Computed values

[PBEsol] SiO2(101) (α-cristobalite, 4.9 single silanols/nm²), band of the Si-O stretch of OH bonded to Si (one mode per cell) at the reacting site after the step O-HfCl3* + H2S → O-HfCl2(SH)* + HCl (earlier: HfCl4 binds at O-H and loses Cl as HCl), lateral cell size 1.6 nm² (remark: not checked against measurements; the product may have lower forms): infrared intensity per cell for polarization perpendicular to the surface = 43 km/mol
[rev-vdW-DF2] β-Si3N4(0001) covered with NH2 (6.0 nm⁻²) and NH (6.0 nm⁻²), band of the Si-N stretch of NH2 bonded to Si (mixed with the motion of the slab's own bonds; 5 modes per cell) at the reacting site before the step Mo(CO)6 → Mo(CO)5* + CO, lateral cell size 1.5 nm² (remark: not checked against measurements): infrared intensity per cell for polarization perpendicular to the surface = 96 km/mol
[PBEsol] hydroxylated α-Al2O3(0001), with 15.3 bridging OH per nm², band of the bend of CH bonded to two C (mixed with the C-C stretch of CH bonded to two C; the 2nd highest in wavenumber of 9 such; one mode per cell) at the reacting site after the step O-H* + SiPh(OMe)3 → O-SiPh(OMe)2* + MeOH, 1.4 nm² cell (remark: not checked against measurements; the product may have lower forms; rough, from few k-points): IR intensity per cell summed over both in-plane directions = 9.9 km/mol
[rev-vdW-DF2] Si(110) covered with hydrogen except at the reacting site, band of the antisymmetric deformation of GeH3 bonded to Ge (2 modes per cell) at the reacting site after the step GeH4(g) → GeH3* + H* (at two bonded surface atoms (bare Ge and bare Ge)), lateral cell size 1.3 nm² (remark: not checked against measurements; the product may have lower forms): infrared intensity per cell for polarization perpendicular to the surface = 2.4 km/mol
[rev-vdW-DF2] adsorbate-free Ru(0001), band of the C-C stretch of CH bonded to two C and Ru (the 3rd highest in wavenumber of 5 such; one mode per cell) at the reacting site after the step RuCp2 → Ru(C5H5)* + C5H5*, lateral cell size 1.0 nm² (remark: not checked against measurements; the product may have lower forms): infrared intensity per cell for polarization perpendicular to the surface = 3.5 km/mol
[PBEsol] hydroxylated monoclinic HfO2(001), with 7.6 bridging OH per nm², band of the antisymmetric Mo-O stretch of O bonded to two Hf and Mo (mixed with the symmetric Hf-O stretch of O bonded to two Hf and Mo; the lower in wavenumber of 2 such; one mode per cell) at the reacting site after the step O-H* + O-MoO2Cl* → (O)2MoO2* + HCl (earlier: MoO2Cl2 binds at O-H and loses Cl as HCl), 1.1 nm² cell (remark: not checked against measurements; the product may have lower forms; less sure, as it couples to atoms that were held): infrared intensity per cell for polarization perpendicular to the surface = 7.3 km/mol
[rev-vdW-DF2] amorphous InGaZnO4 slab bearing 6.9 OH per square nanometer of surface, band of the bend of OH bonded to Ga and Mo (one mode per cell) at the reacting site before the step O-MoO2Cl* + H2O → O-MoO2(OH)* + HCl (earlier: MoO2Cl2 binds at O-H and loses Cl as HCl), lateral cell size 1.2 nm² (remark: not checked against measurements; one small patch, and a learned potential made the glass): infrared intensity per cell for polarization perpendicular to the surface = 2.1 km/mol
[rev-vdW-DF2] adsorbate-free Ir(111), band of the rock of CH3 bonded to Si (the highest in wavenumber of 3 such; one mode per cell) at the reacting site after the step SiMe3* → SiMe2* + Me* (earlier: SiMe3(NMe2) dissociates at its bond to NMe2), lateral cell size 1.0 nm² (remark: not checked against measurements; the product may have lower forms): infrared intensity per cell for polarization perpendicular to the surface = 23 km/mol